CsBiVI₆ (space group P312) / r2SCAN+U+rVV10 / magnetic moment 0.33 μB per atom
Yb3Pt4 (space group R-3) / r²SCAN / magnetic moment 0.00 μB per atom